{"compound": "RaCoO₆At", "space_group": "P312, trigonal", "method": "DFT-PBEsol", "electron band mass [m₀]": 1.40}
{"compound": "NbCu2", "space_group": "I4/mmm", "system": "(110) surface, 9.6 Å film", "method": "r²SCAN+SOC", "remark": "doubtful: it includes the strain energy of another functional's geometry", "γ_surf [J/m2]": 2.0}
{"compound": "K₃SiTe₃", "space_group": "C2/m, monoclinic", "system": "substitutional As impurity at the Si site, 1 of 4 replaced", "method": "DFT-PBEsol", "computed largest energy gap near the Fermi level [eV]": 0.510, "computed gap between the highest occupied and lowest unoccupied levels [eV]": 0.000}
{"compound": "RbKAuP", "space_group": "Ama2, orthorhombic", "system": "substitutional As impurity at the P site, 1 of 8 replaced", "method": "DFT-r2SCAN", "a-axis length [Å]": 6.329, "b lattice parameter [Å]": 7.522, "lattice parameter c [Å]": 10.06, "doped-site bond distance d_avg, averaged over the 2 nearest neighbours [Å]": 2.509, "relative change in volume per atom [%]": 0.689}
{"compound": "CaY₈", "space_group": "I4/mmm, tetragonal", "system": "neutral interstitial N, supercell size: 27 atoms", "method": "DFT-HSE06", "near-Fermi-level density of states (DOS, window half-width ≈ 0.4 eV) [states/eV per atom]": 1.334}
{"compound": "ordered Pt₃Ge₁.₅Si₀.₅", "space_group": "Amm2, orthorhombic", "system": "(010) facet, slab thickness = 7.0 Å", "method": "DFT-PBEsol", "near-Fermi-level density of states (DOS, window half-width ≈ 0.2 eV) [states/eV per atom]": 0.485}
{"compound": "Pb₂RuBiO₆", "system": "(001) thin film, film thickness ~8 Å, plane indexed on the ordered lattice, Ba replacing the outermost Pb atoms", "method": "DFT-PBEsol", "total magnetic moment per atom [Bohr magnetons per atom]": 0.3}
{"compound": "Ti₂NbGe₆", "system": "(001) thin film, approximately 14 Å in thickness, {0001}-oriented in the parent hexagonal frame, zirconium in place of the outermost titanium", "method": "DFT-PBEsol", "near-Fermi-level density of states (DOS, window half-width ≈ 0.2 eV) [states/eV per atom]": 0.532}